DFT results

According to LAK on r2SCAN geometries, an O atom (of a hydroxyl; neighbours In at 2.08 Å (which has 4 O), In at 2.15 Å (5 O); H at 0.981 Å; 0.98 Å from the defect) at an O vacancy holding two H (charge +2; as one H on metal and a hydroxyl; the missing O was bonded to 4 In; nearest metals In at 2.3 Å, In at 2.3 Å, In at 2.3 Å, In at 2.6 Å and Ga at 3.6 Å) in low-density non-crystalline InGaZnO4 (mass density 5.53 g/cm³) (remark: such values missed their lab check; a learned potential made the glass; the sign means little, as η is near 1) has an oxygen-17 quadrupolar coupling C_Q of 5.97 MHz and a η (EFG) of 0.94.
At the LAK on r2SCAN geometries level, an O atom (bonded to 2 In and 2 Zn; 2.84 Å from the defect) at interstitial H (charge -1; as H on metal; nearest metals Zn at 1.7 Å, In at 1.9 Å, In at 2.6 Å, Zn at 2.7 Å and In at 3.0 Å) in a-InGaZnO (In:Ga:Zn = 2:1:1) (remark: such values missed their lab check; a learned potential made the glass; usually not the lowest form at this charge) shows an oxygen-17 quadrupolar coupling C_Q of -2.28 MHz.
At the LAK on r2SCAN geometries level, an O atom (bonded to 1 Ga and 3 Zn; to 1 Ga and 2 Zn without the defect; 3.11 Å from the defect) at interstitial H (charge -1; as a hydroxyl; nearest metals Ga at 2.3 Å, Zn at 2.6 Å, Ga at 2.7 Å, Zn at 2.9 Å and Zn at 3.3 Å) in a-InGaZnO (In:Ga:Zn = 1:3:2) (remark: such values missed their lab check; a learned potential made the glass; metals trap two of the electrons, and in HSE06 such forms are almost never as stable as charge +1; the sign means little, as η is near 1) shows an oxygen-17 quadrupolar coupling C_Q of 3.36 MHz.
According to r2SCAN meta-GGA, an O atom (bonded to 1 In and 2 Ga; 3.78 Å from the defect) at interstitial H (charge +1; as a hydroxyl; nearest metals Zn at 2.4 Å, Zn at 2.5 Å, Zn at 2.5 Å, Zn at 2.6 Å and Ga at 2.8 Å) in a-InGaZnO (In:Ga:Zn = 1:3:6) (remark: such values missed their lab check; a learned potential made the glass) has an oxygen-17 quadrupolar coupling C_Q of 5.37 MHz and a η (EFG) of 0.18.
According to HSE06 on r2SCAN geometries, an O atom (bonded to 2 Ga and 1 Zn; 3.47 Å from the defect) at an O vacancy holding two H (charge 0; as two H on metals; the missing O was bonded to 1 In and 3 Zn; nearest metals Zn at 1.9 Å, Zn at 2.1 Å, In at 2.1 Å, Zn at 2.8 Å and Zn at 3.3 Å) in a-InGaZnO (In:Ga:Zn = 3:1:1) (remark: such values missed their lab check; a learned potential made the glass) has an oxygen-17 quadrupolar coupling C_Q of 4.57 MHz.
At the HSE06 on r2SCAN geometries level, an O atom (bonded to 3 In at 2.07 to 2.12 Å) in a-InGaZnO (In:Ga:Zn = 5:1:3) (melt-quench model no. 3, without defects) (remark: such values missed their lab check; a learned potential made the glass) shows an oxygen-17 quadrupolar coupling C_Q of 5.19 MHz.
According to LAK on r2SCAN geometries, an O atom (bonded to 1 Ga and 3 Zn; 3.12 Å from the defect) at an O vacancy (charge 0; the missing O was bonded to 2 In, 1 Ga and 1 Zn; nearest metals Ga at 1.5 Å, In at 1.9 Å, Zn at 2.0 Å, In at 2.6 Å and Ga at 3.0 Å) in a-InGaZnO (In:Ga:Zn = 3:1:2) (remark: such values missed their lab check; a learned potential made the glass; the sign means little, as η is near 1) has an oxygen-17 quadrupolar coupling C_Q of -2.76 MHz.
At the HSE06 on r2SCAN geometries level, an O atom (bonded to 2 Ga and 1 Zn; 2.73 Å from the defect) at interstitial H (charge +1; as a hydroxyl; nearest metals Ga at 2.3 Å, Zn at 2.3 Å, Ga at 2.4 Å, Ga at 2.6 Å and Zn at 2.8 Å) in amorphous GaZnO_x (Ga/Zn = 1/1) (remark: such values missed their lab check; a learned potential made the glass) shows an oxygen-17 quadrupolar coupling C_Q of 4.92 MHz.
According to HSE06 on r2SCAN geometries, an O atom (bonded to 1 Ga and 2 Zn; to 1 In, 1 Ga and 2 Zn without the defect; 2.67 Å from the defect) at an O vacancy (charge +2; the missing O was bonded to 1 In, 1 Ga and 1 Zn; nearest metals In at 2.2 Å, Zn at 2.3 Å, Ga at 2.8 Å, Zn at 3.1 Å and Zn at 3.4 Å) in a-InGaZnO (In:Ga:Zn = 1:1:4) (remark: such values missed their lab check; a learned potential made the glass) has an oxygen-17 quadrupolar coupling C_Q of 4.64 MHz.